{"formula": "MoFe2Ni", "sg": "P4/mmm", "xc": "r2SCAN meta-GGA", "log moment slope with log volume": 2.35, "hydrostatic bulk modulus [GPa]": 194}
{"formula": "FeMnLaGe2", "sg": "#119", "xc": "r2SCAN meta-GGA", "log moment slope with log volume": 0.69, "hydrostatic bulk modulus [GPa]": 86.0}
{"formula": "Fe3Mn", "sg": "#194", "xc": "r2SCAN meta-GGA", "log moment slope with log volume": 0.80, "hydrostatic bulk modulus [GPa]": 140}
{"formula": "FeNi14As", "sg": "P4/mmm", "xc": "r2SCAN meta-GGA", "log moment slope with log volume": 0.97, "hydrostatic bulk modulus [GPa]": 208}
{"formula": "Rh3Fe2Mg", "sg": "#123", "xc": "r2SCAN meta-GGA", "log moment slope with log volume": 0.22, "hydrostatic bulk modulus [GPa]": 174}
{"formula": "Cu2Pt2Ni", "sg": "#12", "xc": "r2SCAN meta-GGA", "log moment slope with log volume": 1.01, "hydrostatic bulk modulus [GPa]": 206}
{"formula": "Pd2Rh4Sc2B", "sg": "#139", "xc": "r2SCAN meta-GGA", "log moment slope with log volume": 7.71, "hydrostatic bulk modulus [GPa]": 192}
{"formula": "AlFe14Si", "sg": "#123", "xc": "r2SCAN meta-GGA", "log moment slope with log volume": 0.70, "hydrostatic bulk modulus [GPa]": 168}